DFT results

## aqueous [PtCl2(OH)2]²⁻, square planar, singlet
ωB97M-V/SMD//B3LYP-D4 with no outer waters results
Wiberg bond order from Pt to Cl: 0.43
Wiberg bond order from Pt to hydroxide: 0.45